Computed values

Calculations on the product complex of the gas-phase ligand exchange TiF4 + Al(N(CH3)2)3 → Ti(N(CH3)2)F3 + Al(N(CH3)2)2F (multiplicity = 1) with ωB97X-D3(BJ) yield an interatomic distance R(Ti-F) for the bond cleaved during the reaction of 3.65 Å, a Mayer bond order of the Ti–F bond broken in the reaction of 0.00, an interatomic distance R(Al-N) for the bond cleaved during the reaction of 3.43 Å, a Mayer bond order of the Al–N bond broken in the reaction of 0.00, a r(Ti–N) for the bond made in the reaction of 1.83 Å and a Ti–N Mayer BO (bond made in the reaction) of 1.27.
With ωB97X-D3(BJ), we obtain for the reactant complex of the gas-phase protolysis TiF4 + HN(CH3)2 → Ti(N(CH3)2)F3 + HF (singlet) an interatomic distance R(Ti-F) for the bond cleaved during the reaction of 1.77 Å, a Mayer bond order of the Ti–F bond broken in the reaction of 0.91, an interatomic distance R(H-N) for the bond cleaved during the reaction of 1.02 Å, a Mayer bond order of the H–N bond broken in the reaction of 0.95, a r(Ti–N) for the bond made in the reaction of 2.29 Å and a Ti–N Mayer BO (bond made in the reaction) of 0.40.
With ωB97X-D3(BJ), we obtain for gaseous TiF2⁺ (doublet, cation of: titanium difluoride) a center–ligand internuclear distance R(Ti–F) of 1.721 Å and a θ_F-Ti-F of 133 deg.
Calculations on gaseous TiF4(NH3) (name: amminetetrafluorotitanium) with ωB97X-D3(BJ) yield a center–ligand internuclear distance R(Ti–F) of 1.762 Å, a Ti–N distance of 2.305 Å, a smallest ∠(F–Ti–F) of 99 deg, a max. bond angle F-Ti-F of 118 deg, a smallest ∠(F–Ti–N) of 81 deg and a maximum bond angle θ(F-Ti-N) of 180 deg.